Simulation summary

According to DFT (PBEsol), scandium gallium aluminum nitride (ScGa₃Al₂N₆) in C222 has a lowest Γ-point phonon frequency excluding acoustic modes (imaginary reported as negative) of 169.3 1/cm, a direction-averaged optical dielectric constant of 5.715 and a polarization-averaged long-wavelength refractive index of 2.391.
At the HSE06 hybrid DFT level, NaLi2CrF6 in R-3 (remark: doubtful) shows a directional harmonic mean hole mass ⟨1/mh*⟩⁻¹ of 7.963 m0.
At the r2SCAN meta-GGA level, CrV2MoN4 in P-3m1 shows an a-axis lattice constant of 2.755 Å, a c of 10.69 Å, a density of 7.226 g/cc, a mean nearest-neighbour distance of 2.062 Å, a smallest first-neighbour distance of vanadium of 2.048 Å and a longest V bond length in the first coordination shell of 2.049 Å.
According to SCAN, the Ru-Ni-Al compound Ru₂NiAl₃ in P4/mmm has a R(589 nm) of 42.32 %, an index of refraction at 589 nm of 2.187, a k at 589 nm of 2.238, an index of refraction at 193 nm of 2.236 and a k at 193 nm of 1.585.
At the HSE06 hybrid DFT level, WTiSi₂C₄ in P3m1 (P3m1 order with 20% unlike pairs) (remark: doubtful: the average over energy may be far from the value at the Fermi level itself, and can even change the other way) shows a N(E) within ~0.4 eV of EF of 0.211 states/eV per atom.
According to HSE06 hybrid DFT, ordered Cs₀.₅Na₀.₅O in C2/c has a calculated min. direct gap of 3.400 eV and a directional harmonic mean hole mass ⟨1/mh*⟩⁻¹ of 2.660 m0.
At the DFT (PBEsol) level, the Sr-Pt-Au-In compound Sr₂PtAuIn₁₂ in I4/mmm shows a ΔEf of -0.33 eV atom⁻¹.
According to SevenNet-l3i5 (machine-learned potential), the Ta-Cr-Rh compound Ta₃Cr₂Rh in P4/mmm has a lowest Γ-point phonon frequency excluding acoustic modes (imaginary reported as negative) of 60.11 1/cm.
At the PET-OMat-S (machine-learned potential) level, the Fe-Co-Ni compound Fe₄CoNi₂ in Fmm2 (remark: without LO-TO splitting) shows a highest-frequency Γ mode without LO–TO splitting of 297 1/cm.
According to r2SCAN meta-GGA, the Sr-Ag-Al compound SrAg₃Al₂ in P6/mmm (+3% uniaxial strain along [0001]) (remark: doubtful) has a strain energy Es of 5.261 meV per atom.
According to WC, GeSiO4 in Cmmm (on the lattice of SnSiO4) has a calculated min. direct gap of 1.326 eV.
At the r2SCAN meta-GGA level, W2CoNiAl4 in P4mm shows a density of 9.199 g/cc, a mean nearest-neighbour distance of 2.560 Å, an a-axis lattice constant of 2.740 Å, a c of 14.26 Å and an avg. NN distance at the W site (14 neighbors) of 2.928 Å.
According to r2SCAN meta-GGA, MoPt3 in Pm-3m has a cell volume per atom of 15.4 Å³ per atom.
According to PET-MAD-S 1.6 (machine-learned potential), calcium silver bismuth sulfide (Ca₂AgBiS₄) in P2/m (on the lattice of Ca2AgBiSe4) has an isotropic shear modulus μ (Hill approximation) of 17.56 GPa, an E_VRH of 45.80 GPa, a Hill-averaged Poisson ratio of 0.304, a polycrystalline longitudinal sound velocity of 3.847 km/s, a vt (polycrystal) of 2.041 km/s and a Debye temperature derived from elastic moduli of 229.6 K.
At the RPA@r²SCAN level, zirconium diselenide (ZrSe₂) in R-3m shows a ΔEf of -1.49 eV atom⁻¹.
According to r2SCAN meta-GGA, calcium carbide (CaC₂) in P4₂/mnm has a ΔEf of -0.17 eV atom⁻¹. As measured, CaC2 (C11, I4/mmm) has a formation enthalpy of -59.8 kJ/mol (298 K).
At the r2SCAN meta-GGA level, ScAgTeSe in P2/m shows a density of 6.094 g/cc, a mean nearest-neighbour distance of 2.779 Å, an a-axis lattice constant of 6.861 Å, a cell parameter along the b axis of 4.083 Å, a c of 6.997 Å and an angle between the a and c axes of the conventional cell of 92.15 °.
At the SOGGA level, HfNi3Si4 in Pm shows a calculated band gap Eg of 0.00 eV.
According to r2SCAN meta-GGA, the Ti-Co-Al compound TiCo₄Al₃ in I4/mmm (at 9 GPa) has a calculated band gap Eg of 0.00 eV.
According to HSE06@PBE, indium gallium phosphide (In₅GaP₆) in P3m1 (+2% biaxial strain in the (0001) plane) has a calculated band gap Eg of 0.98 eV.
According to HSE06+D3, platinum nickel sulfide (Pt₃NiS₈) in R-3m (+2.4% biaxial strain in the (10-10) plane, other dimensions held) has a calculated band gap Eg of 0.91 eV.
At the r2SCAN meta-GGA level, B₂AsSb in R3m shows a bulk elastic modulus of 118 GPa.
At the r2SCAN meta-GGA level, the Ta-Rh compound Ta₅Rh in C2/m shows a ΔEf of -0.24 eV atom⁻¹.
At the PBE0-1/3 level, magnesium pyroarsenate (Mg₂As₂O₇) in P-1 shows a calculated min. direct gap of 6.989 eV and a median optical transition energy of 14.32 eV.
At the HSE06+D3(BJ) level, YAuSTe in R-3m shows a calculated band gap Eg of 0.61 eV.
At the rev-vdW-DF2 level, C8H18N2Te4 in C2/m shows a calculated min. direct gap of 1.024 eV.
According to BLYP, Cu₃Tl₂SeS in R3m (remark: doubtful: it includes the strain energy of another functional's geometry) has a ΔEf of -0.06 eV atom⁻¹.
According to r2SCAN meta-GGA, the Co-Ag-Ru compound CoAgRu₆ in P2/m (on the lattice of CoAgCu6) has a N(E) within ~0.2 eV of EF of 0.880 states/eV per atom, a near-EF spin polarization of -10.74 % and a maximum site-projected spin moment of 1.728 μB.
According to r2SCAN meta-GGA, Zr5Ru4In in P4/mmm has a cell volume per atom of 18.3 Å³ per atom.
At the DFT (PBEsol) level, Sr₂Y₂O₂S₃ in C2/m shows a cell volume per atom of 21.8 Å³ per atom.
According to DFT (PBEsol), langasite-type La₃Ga₅SnO₁₄ (-1% biaxial strain in the (0001) plane) has a strain energy Es of 1.900 meV per atom and a half-trace of the in-plane stress tensor (compression negative) of -2.100 GPa.
According to MS-PBEl, the Au-Ni-Sn compound AuNiSn in P-62m (+0.8% biaxial strain in the (11-20) plane) has a N(E) within ~0.2 eV of EF of 0.568 states/eV per atom.